LiIr3 [Imm2]
functional: r²SCAN
remark: not checked against measurements
Fermi surface area summed over both spins: 39.6 Å⁻²
mean Fermi velocity: 6.15 ×10⁵ m/s
density of states at the Fermi level: 0.634 states/(eV atom)

tetragonal Pt2 Si2 Y1 [I4/mmm]
functional: RPBE
remark: not checked against measurements; the lattice has imaginary phonons at 295 K in one or more functionals
Fermi surface area summed over both spins: 26.8 Å⁻²
mean Fermi velocity: 5.87 ×10⁵ m/s
density of states at the Fermi level: 0.575 states/(eV atom)

Ni3Sn4 [C2/m]
functional: r²SCAN
remark: not checked against measurements
Fermi surface area summed over both spins: 21.5 Å⁻²
mean Fermi velocity: 6.95 ×10⁵ m/s
density of states at the Fermi level: 0.380 states/(eV atom)

orthorhombic Au3 Hf1 [Pmmn], cell chosen so that a < b
functional: PBEsol
remark: not checked against measurements
Fermi surface area summed over both spins: 21.5 Å⁻²
mean Fermi velocity: 6.28 ×10⁵ m/s
density of states at the Fermi level: 0.397 states/(eV atom)